Formula; System; Theory; Remark; Result
amorphous TiO2; reaction Ti-O + HCl → Ti-Cl + H-O of one molecule with one Ti-O bond, at the bond with the lowest transition state found; rev-vdW-DF2 on r²SCAN+rVV10 geometries; "barely checked against measurements; a learned potential made the glass; probably about 0.2 eV too low, to judge by coupled cluster on molecules; the search is unsure in glasses with a metal; the molecule may have easier ways to react; the attacked bond doesn't fully break"; E_act with respect to the molecule's most favorable state next to the bond 0.03 eV
α-quartz SiO2(10-10) surface with 7.6 vicinal Si-OH groups per nm²; etch step (*O)3SiF + HF(g) → (*O)2SiF2 + *OH (HF breaking the Si-O back bond), simulation box with 1.31 nm² in-plane area; HSE06-D3(BJ)//r²SCAN+rVV10 with a CCSD(T) cluster correction; "r2SCAN+rVV10 missed its lab check on barriers; a lower path may exist"; "activation energy from the adsorbed state 2.05 eV; relative TS energy (separated reactants = 0) 1.41 eV; activation energy of the reverse reaction 1.71 eV"
otherwise bare InAs(110); reaction H* + H* → H2(g) (recombinative desorption) at two bonded surface atoms (In-H and As-H), slab model with a 1.57 nm² lateral cell; ωB97M-V//r²SCAN+rVV10; r2SCAN+rVV10 missed its lab check on barriers; "forward reaction barrier, Ea,fwd 1.66 eV; Eb,rev referenced to the adsorbed products 1.73 eV"
adsorbate-free monoclinic ZrO2(001); "etch step (*Cl)3(*O)(*OH)ZrCl → the surface without it + ZrCl4(g) (ZrCl4 leaving; once the site has reacted with 4 HCl), simulation box with 1.07 nm² in-plane area"; RPBE//r²SCAN+rVV10; "not checked against measurements; the saddle covers only part of the step; the surface is metastable, as it has a lower form"; "kinetic barrier 1.29 eV; overall activation energy (maximum energy rise from any state to any later state, desorption included) 1.29 eV"
Si0.5Ge0.5(100)-(2×1), with one Cl on each dimer atom; etch step Cl(g) → Cl (on its neighbour Si), with none of the surface's bonds parted (the first reaction of Cl• near the Si-Si back bond of (*GeCl)(*Si)2SiCl), near the site: one Si atom starts bonded to Si at 2.35, Ge at 2.38, Ge at 2.40, Ge at 2.40 Å, 1.22 nm² cell; RPBE//r²SCAN+rVV10; "r2SCAN+rVV10 missed its lab check on barriers; another bond may react more easily; its electronic state is in doubt; one random arrangement of the alloy; semilocal DFT tends to lower or remove radicals' barriers; the etchant has already bound at the start; the saddle may be that of another motion"; reaction barrier with respect to the path's starting point -0.01 eV
otherwise H-passivated Si(110) surface; "reaction Ge2H5* + H* → GeH2* + GeH4(g) (elimination from an adsorbed fragment; the group's GeH3 leaves with the other site's H, and its Ge atom bonds to that site) at two bonded surface atoms (Si-Ge2H5 and Si-H), simulation box cross-sectional area: 1.25 nm2"; HSE06-D3(BJ)//r²SCAN+rVV10 with a CCSD(T) cluster correction; "not checked against measurements; a higher saddle may lie on the way; the saddle covers only part of the step"; "barrier height ΔE‡ 2.98 eV; reverse activation barrier Ea,r with respect to the adsorbed products 1.20 eV"
Ge(111) terminated with one H per outermost Ge atom; "etch step I(g) → I (on its neighbour Ge), with the surface's Ge-Ge parted (the first reaction of I• near the Ge-Ge back bond of (*Ge)GeI3; once the site has reacted with 2 HI), periodic surface cell, 1.25 nm² in area"; RPBE//r²SCAN+rVV10; "r2SCAN+rVV10 missed its lab check on barriers; a barrierless path may exist; another bond may react more easily; its electronic state is in doubt; semilocal DFT tends to lower or remove radicals' barriers"; "activation energy from the adsorbed state 0.15 eV; Ea,rev 1.29 eV"
bare Ta(110); "reaction Et* → CH2=CH2* + H* (ligand's decomposition on a metal; following C2H6 → Et* + H), 1.23 nm² cell"; r²SCAN+rVV10; -; "forward reaction barrier, Ea,fwd 0.31 eV; reverse reaction barrier 0.88 eV"
a-Si:H supercell of composition H12Si108 (hydrogen atomic fraction 10%); reaction Si-H + NH3 → Si-NH2 + H2 of one molecule with one Si-H bond, at a 1.5 Å bond chosen as representative, where the Si under attack has one H neighbor at 1.50 Å and three Si at 2.30, 2.32 and 2.32 Å, and the leaving H is bound to 1 Si; r²SCAN on r²SCAN+rVV10 geometries; "barely checked against measurements; a learned potential made the glass; other bonds change too; probably about 0.2 eV too low, to judge by coupled cluster on molecules; the highest of 2 saddles; includes the molecule's move from another atom, where it may react more easily"; E_act with respect to the molecule's most favorable state next to the bond 1.57 eV
ZnF2(110) with one added ZnF2 unit; ligand transfer F* + BCl3 → Cl* + BFCl2, which hands Cl to the added Zn atom (originally bonded to 5 F), 1.65 nm² cell; RPBE//r²SCAN+rVV10; r2SCAN+rVV10 missed its lab check on barriers; "activation energy from the adsorbed state -0.14 eV; transition-state energy vs. reactants at infinite separation -0.55 eV; reverse barrier height referenced to the adsorbed products 0.32 eV"
hydroxylated α-Al2O3(1-102) with 4.1 terminal and 4.1 bridging OH per nm²; etch step *Al + *OH + HF(g) + H2O(g) → *Al-F + H2O(g) + H2O(g) (HF turning OH into H2O, with H2O as the proton's relay), simulation box with 1.22 nm² in-plane area; HSE06-D3(BJ)//r²SCAN+rVV10; "not checked against measurements; a higher saddle may lie on the way; the barrier may be largely the molecule's release from another site; the saddle covers only a later part of the step"; "activation energy from the adsorbed state 0.93 eV; relative TS energy (separated reactants = 0) -1.72 eV; overall activation energy (maximum energy rise from any state to any later state, desorption included) 3.61 eV"
amorphous HfOF2; ligand transfer F* + AlCl(CH3)2 → Cl* + AlF(CH3)2, which hands Cl to a top Hf atom (originally bonded to 6 F), 1.39 nm² cell; HSE06-D3(BJ)//r²SCAN+rVV10; "r2SCAN+rVV10 missed its lab check on barriers; a lower path may exist; one site of one small amorphous model; the barrier may be largely the molecule's release from another site"; "activation energy from the adsorbed state 1.05 eV; transition-state energy vs. reactants at infinite separation -0.96 eV; reverse barrier height referenced to the adsorbed products 1.09 eV; overall energy barrier, desorption included (largest energy rise from any state to any later state) 2.07 eV"
amorphous phase of Al3O3N; reaction Al-O + NH3 → Al-NH2 + H-O of one molecule with one Al-O bond, O bound to 3 Al is displaced from Al with 5 O and 1 N ligands, at a single representative 1.86 Å bond forming Al–O–Al angles of 129° and 140°; r²SCAN+rVV10; "barely checked against measurements; a learned potential made the glass; other bonds change too; probably about 0.2 eV too low, to judge by coupled cluster on molecules; the search is unsure in glasses with a metal"; E_act with respect to the molecule's most favorable state next to the bond 1.26 eV
otherwise H-covered GaN(0001); "reaction H2O(g) + C2H5* → OH* + C2H6(g) (exchange with a surface group; the molecule's H atom bonds to the surface group's C atom, and the rest of the molecule stays on the surface) at a surface Ga atom, H on three top atoms in four, a neighbouring Ga bears H, 1.05 nm² cell"; HSE06-D3(BJ)//r²SCAN+rVV10; not checked against measurements; "activation energy from the adsorbed state 1.02 eV; saddle-point energy relative to the separated reactants -0.32 eV; Eb,rev referenced to the adsorbed products 0.60 eV"
(10-10)-oriented β-Si3N4 covered by NH2 and NH species at respective areal densities of 4.5 and 4.5 per nm²; "etch step (*N)SiF3 + HF(g) + H2O(g) → *NH + H2O(g) + SiF4(g) (HF breaking the last Si-N back bond, with H2O as the proton's relay; once the site has reacted with 2 HF; the site also has a dative bond to *NH2), simulation box with 1.32 nm² in-plane area"; HSE06-D3(BJ)//r²SCAN+rVV10 with a ωB97M-V cluster correction; r2SCAN+rVV10 missed its lab check on barriers; "activation energy from the adsorbed state 1.24 eV; relative TS energy (separated reactants = 0) -0.21 eV; reverse activation barrier with respect to the adsorbed final state 1.64 eV; overall activation energy (maximum energy rise from any state to any later state, desorption included) 1.55 eV"
amorphous As2Se3; reaction As-As + H2 → As-H + H-As of one molecule with one As-As bond, at the bond with the lowest transition state found; rev-vdW-DF2 on r²SCAN+rVV10 geometries; "barely checked against measurements; a learned potential made the glass; probably about 0.2 eV too low, to judge by coupled cluster on molecules"; E_act with respect to the molecule's most favorable state next to the bond 1.46 eV
Ru(10-10) with a terrace F coverage of 1.1 nm⁻²; etch step *RuF4 + *F → RuF5(g) (the Ru is an adatom, and takes F from the terrace), periodic surface cell, 0.92 nm² in area; r²SCAN+rVV10; "not checked against measurements; its electronic state is in doubt; other bonds change too; r2SCAN+rVV10's magnetism here may be an artefact"; "reaction barrier with respect to the path's starting point 1.07 eV; reverse barrier height referenced to the adsorbed products 0.95 eV"
OH-covered bixbyite In2O3(111), bridging OH site density 3.4 per nm²; "reaction O-In(acac)2* + H2O → O-In(OH)(acac)* + Hacac (co-reactant's ligand exchange; following O-H* + In(acac)3 → O-In(acac)2* + Hacac; the grafted In is bonded to one O and one OH of the surface), slab model with a 1.78 nm² lateral cell"; RPBE//r²SCAN+rVV10; "r2SCAN+rVV10 missed its lab check on barriers; a higher saddle may lie on the way; a lower path may exist; the barrier may be largely the molecule's release from another site"; "activation energy from the adsorbed state 1.23 eV; saddle-point energy relative to the separated reactants 0.70 eV; Eb,rev referenced to the adsorbed products 0.40 eV; overall activation energy, largest rise from any state to a later one, with desorption included 1.23 eV"
YF3(010); ligand transfer F* + TiCl4 → Cl* + TiFCl3, which hands Cl to a top Y atom (originally bonded to 8 F), periodic surface cell, 1.66 nm² in area; rev-vdW-DF2//r²SCAN+rVV10; "r2SCAN+rVV10 missed its lab check on barriers; a higher saddle may lie on the way; a lower path may exist; the saddle may be that of another motion"; "activation energy from the adsorbed state 0.54 eV; transition-state energy vs. reactants at infinite separation -0.19 eV; reverse barrier height referenced to the adsorbed products 0.62 eV"
β-ZrF4(100); ligand transfer F* + Al(C2H5)3 → C2H5* + AlF(C2H5)2, which hands C2H5 to a top Zr atom (originally bonded to 6 F), 1.54 nm² cell; r²SCAN+rVV10; "this method missed its lab check on barriers; a higher saddle may lie on the way; a lower path may exist"; "activation energy from the adsorbed state 0.07 eV; transition-state energy vs. reactants at infinite separation -0.98 eV; reverse barrier height referenced to the adsorbed products 0.94 eV"
clean AlAs(110); "reaction Te(C2H5)2(g) → TeC2H5* + C2H5* (dissociative adsorption; TeC2H5 goes to the As atom and C2H5 to the Al atom) at two bonded surface atoms (bare Al and bare As), 1.36 nm² cell"; rev-vdW-DF2//r²SCAN+rVV10; r2SCAN+rVV10 missed its lab check on barriers; "activation energy from the adsorbed state 1.46 eV; relative energy of the TS (separated reactants = 0) 0.00 eV; reverse barrier height 1.56 eV"
clean GaP(110) slab; etch step CF3I(g) → CF2 (on 1 Ga) + F (on 1 Ga) + I (on 1 P) (CF3I breaking its C-I bond), periodic surface cell, 1.25 nm² in area; RPBE//r²SCAN+rVV10; not checked against measurements; "activation energy from the adsorbed state 1.45 eV; transition-state energy vs. reactants at infinite separation 1.49 eV; Ea,rev 1.03 eV; overall barrier (largest rise from any state to a later one) 1.49 eV"
m-HfO2(-111) surface with mixed hydroxylation, 2.3 bridging and 2.3 terminal OH per nm²; "reaction O-Si(OEt)3* + H2O → O-Si(OH)(OEt)2* + EtOH (co-reactant's ligand exchange; following O-H* + Si(OEt)4 → O-Si(OEt)3* + EtOH; the grafted Si is bonded to two O of the surface), slab model with a 1.31 nm² lateral cell"; r²SCAN+rVV10; "this method missed its lab check on barriers; a higher saddle may lie on the way; the barrier may be largely the molecule's release from another site"; "activation energy from the adsorbed state 1.79 eV; saddle-point energy relative to the separated reactants 0.40 eV"
clean (110) facet of In0.5Ga0.5As; "etch step *Ga + *AsH2 + HF(g) → *Ga-F + AsH3(g) (HF turning AsH2 into AsH3, with its F going to Ga; once the site has reacted with 2 HF), simulation box with 1.46 nm² in-plane area"; HSE06-D3(BJ)//r²SCAN+rVV10; "not checked against measurements; a higher saddle may lie on the way; the alloy is an ordered stand-in; the saddle covers only a later part of the step"; "activation energy from the adsorbed state 0.61 eV; relative TS energy (separated reactants = 0) 0.09 eV"
clean InN(10-10) surface; "reaction CBr4(g) → CBr3* + Br* (dissociative adsorption; CBr3 goes to the In atom and Br to the N atom) at two bonded surface atoms (bare In and bare N), slab model with a 1.61 nm² lateral cell"; RPBE//r²SCAN+rVV10; r2SCAN+rVV10 missed its lab check on barriers; "activation energy from the adsorbed state 0.69 eV; saddle-point energy relative to the separated reactants 0.54 eV; reverse reaction barrier 1.12 eV"
clean AlN(10-10); "reaction Mg(C5H5)2(g) → MgC5H5* + C5H5* (dissociative adsorption; MgC5H5 goes to the Al atom and C5H5 to the N atom) at two top atoms that face each other across a trough (bare Al and bare N), 1.23 nm² cell"; RPBE//r²SCAN+rVV10; "r2SCAN+rVV10 missed its lab check on barriers; a higher saddle may lie on the way; a lower path may exist; crowded by its periodic images; the saddle covers only part of the step"; "activation energy from the adsorbed state 3.28 eV; saddle-point energy relative to the separated reactants 1.89 eV"
(11-20)-oriented 4H-SiC with an otherwise H-saturated surface; reaction SiCl2(g) + CH3* → CH2(SiHCl2)* (insertion in a surface bond) at a surface Si atom, one C neighbour carrying H, 1.07 nm² slab cell; RPBE//r²SCAN+rVV10; "not checked against measurements; a higher saddle may lie on the way"; "activation energy from the adsorbed state 1.97 eV; relative energy of the TS (separated reactants = 0) 2.03 eV; reverse barrier height 3.05 eV; overall energy barrier (largest rise from any state to a subsequent one) 2.03 eV"
HfF4(100); ligand transfer F* + Sn(acac)2 → acac* + SnF(acac), which hands acac to a top Hf atom (originally bonded to 6 F), periodic surface cell, 1.52 nm² in area; rev-vdW-DF2//r²SCAN+rVV10; "r2SCAN+rVV10 missed its lab check on barriers; a lower path may exist; no saddle was found"; activation energy from the adsorbed state 0.46 eV
bare a-InGaZnO4; reaction WF6 → WF5* + F* (dissociative adsorption), simulation box cross-sectional area: 1.16 nm2; rev-vdW-DF2//r²SCAN+rVV10; "r2SCAN+rVV10 missed its lab check on barriers; a lower path may exist; one patch of a glass that a learned potential made; other bonds change too"; "E_act, referenced to the start of the path 0.16 eV; relative energy of the TS (separated reactants = 0) -1.73 eV; reverse barrier height 0.34 eV"
clean Ge(001)-(2×1); "reaction SiH3CH3(g) → SiH2CH3* + H* (dissociative adsorption; SiH2CH3 goes to the P atom and H to the Ge atom) at the two atoms of one dimer (bare Ge and bare P), slab model with a 2.56 nm² lateral cell"; HSE06-D3(BJ)//r²SCAN+rVV10; r2SCAN+rVV10 missed its lab check on barriers; "activation energy from the adsorbed state 0.40 eV; reverse reaction barrier 1.48 eV"
hydroxylated rutile SnO2(110), with 4.7 terminal OH and 4.7 bridging OH per nm²; reaction OH* + N2H4 → NHNH2* + H2O (surface group's replacement), 1.29 nm² cell; rev-vdW-DF2//r²SCAN+rVV10; "not checked against measurements; a spin crossing wasn't calculated; charge probably enters the slab's conduction band, so it's sensitive to the k-mesh and method; sensitive to the slab's thickness"; "activation energy from the adsorbed state 0.72 eV; saddle-point energy relative to the separated reactants 0.04 eV; Eb,rev referenced to the adsorbed products 0.34 eV"
MgO(111), hydroxylated, bridging OH at 13.1 per nm²; etch step *Mg + *OH + HCl(g) + H2O(g) → *Mg-Cl + H2O(g) + H2O(g) (HCl turning OH into H2O, with H2O as the proton's relay), simulation box with 0.91 nm² in-plane area; r²SCAN+rVV10; "not checked against measurements; a higher saddle may lie on the way; a lower path may exist; the saddle covers only a later part of the step; the saddle may be that of another motion"; "activation barrier from an intermediate 0.98 eV; relative TS energy (separated reactants = 0) -0.85 eV; overall activation energy (maximum energy rise from any state to any later state, desorption included) 1.47 eV"